Calculated properties

Task: estimate the PBEsol ΔSCF on r²SCAN+rVV10 geometries result for an N atom (bonded to 2 H and C, and to Hf of the surface; donating an H bond to O) of intact adsorbed tBuNH2 on hydroxylated monoclinic HfO2(-111), with 2.3 terminal OH and 2.3 bridging OH per nm² (coverage 0.76 per nm²) (remark: its lab check passed, but had no case like this).
Answer: N 1s binding energy (referenced to the vacuum level of the adsorbate-free surface, calibrated to one measured line) 404.17 eV